Task: estimate the rev-vdW-DF2 result for the band of the bend of OH bonded to two Al (the 2nd highest in wavenumber of 4 such; one mode per cell) at the reacting site after the step O-SiMe3* + AlMe3 → O-AlMe2* + SiMe4 (earlier: SiMe3(NMe2) binds at O-H and loses NMe2 as HNMe2) on OH-terminated α-Al2O3(0001) with 15.3 bridging OH nm⁻² (simulation cell of 1.4 nm²) (remark: such values missed their lab check in r2SCAN+rVV10; the product may have lower forms).
Answer: harmonic wavenumber 858 cm-1

Task: estimate the harmonic transition-state theory on r²SCAN+rVV10//rev-vdW-DF2 result for the reaction Si2Cl6* → 2 SiCl3* on Si-terminated IrSi(011) (axes b < a < c) precovered with 2.5 CH2CHCH2 per nm² (1.57 nm² cell) (remark: the same calculation in rev-vdW-DF2 missed its lab check on clean surfaces' barriers; the barrier may be too high, as the path starts above the reactants' lowest state; the barrier may be too low, as DFT didn't follow the whole path; may be too fast, as any rise to the separated fragments isn't counted).
Answer: log10 of the forward rate constant in s⁻¹ at 200 °C -15.5, log10 of the forward rate constant in s⁻¹ at 300 °C -10.3, log10 of the forward rate constant in s⁻¹ at 400 °C -6.6 and log10 of the unblocked reaction probability per gas-surface encounter at 300 °C (no blocking by the layer) -22.7